First-principles data

Compound; Space group; System; Functional; Remark; Result
180° ferroelectric domain wall parallel to (010) in the polar orthorhombic (Pca2_1) phase of Hf0.750Zr0.250O2; -; Pbca-type wall with reversal of the tetragonal pattern, polar layer facing polar layer, one random supercell of 168 sites; r2SCAN on r2SCAN+rVV10 geometries; not checked against measurements; "wall energy -24 mJ/m²; mean barrier for the wall to move one step, held flat (with oxygen crossing the cation plane) 263 mJ/m²"
diamond cubic Si; Fd-3m; Sn on Si's site next to interstitial F, charge 0, spin 1/2, about Cs symmetry, nucleus: Si with 4 Si at 2.33 to 2.36 Å, 5.42 Å from the atom with the most spin, mean of 2 alike; r2SCAN on HSE06 geometries; "this charge is never the stable one; probably depends on the cell's size; the isotropic part lacks core polarization"; "isotropic ²⁹Si hyperfine coupling a -36.8 MHz; axial ²⁹Si hyperfine coupling b (A∥ = a + 2b) -1.73 MHz"
reaction tmm* → CH2C(CH)CH2* + H* on Ru(0001); -; tmm: trimethylenemethane; harmonic transition-state theory on r2SCAN+rVV10//rev-vdW-DF2; the same calculation in rev-vdW-DF2 missed its lab check on barriers; "log10 of the forward rate constant in s⁻¹ (200 °C) 6.6; log10 of the forward rate constant in s⁻¹ (300 °C) 7.7; log10 of the forward rate constant in s⁻¹ (400 °C) 8.5; log10 of the backward rate constant in s⁻¹ (300 °C, per site at unit coverages) 7.5"
nickel monosilicide; Pnma; Y_Si defect, chemical-potential range limited by precipitation of the pure elements or by vacancies forming spontaneously, without other compounds as competing phases; PBEsol on r2SCAN geometries; not checked against measurements; "solution energy (Ni-rich, Y from bulk Y) 0.20 eV; solution energy (Si-rich, Y from bulk Y) 1.38 eV"
Si substituting for Ru at the metastable form of the coincidence interface of RuAl(110) with O-terminated α-quartz SiO2(0001); -; areal solute density 1/1.26 nm⁻², commensurate 10:6 surface cells, θ = 0°, ε(SiO2) = 1.1%, -1%; r²SCAN; "this method missed its lab check; an idealized interface, with no sites tried inside the SiO2; the partner has distorted; the clean interface may be only metastable; may not be fully relaxed; the host has moments that may be an artifact; the interface was relaxed in a higher electronic state; the conductor would break within itself first; the fracture surfaces are metastable; the bare oxygen-rich face may have a lower form"; "Rice-Wang change in the work of separation per solute atom (negative if embrittling) (solute on the RuAl fracture surface) 0.00 eV; change in the work of separation per area (solute on the RuAl fracture surface) 0.00 J/m²"
copper; Fm-3m; C_i defect, supercell, N_sites = 108; r²SCAN; -; "Bader charge of C -0.93 e; shortest C-Cu distance 1.91 Å; coordination number of C 6; relaxation volume 9.6 Å³; isotropic value of the elastic dipole tensor 9.8 eV"
the gas-phase dissociation HfOBr → HfO + Br; -; -; B2GP-PLYP-D3(BJ)//ωB97X-D3(BJ); not checked against measurements; bond dissociation energy at 0 K 3.65 eV
amorphous In-Ga-Zn oxide (In:Ga:Zn = 10:1:1); -; "O atom (bonded to 3 In; 3.18 Å from the defect) at interstitial H (charge -1; as a hydroxyl; nearest metals Zn at 2.5 Å, In at 2.6 Å, In at 2.6 Å, In at 3.0 Å and In at 3.3 Å)"; r²SCAN; "not checked against measurements; a learned potential made the glass; it may ionize in a larger cell; metals trap two of the electrons, and in HSE06 such forms are almost never as stable as charge +1; without the cell's charged background, about 0.2 eV higher per unit of positive charge; with the core hole its sign may differ"; "initial-state O 1s binding-energy shift (relative to its element's mean in the defect-free film) -0.09 eV; initial-state O 1s binding-energy shift (relative to the same atom without the defect) -0.10 eV"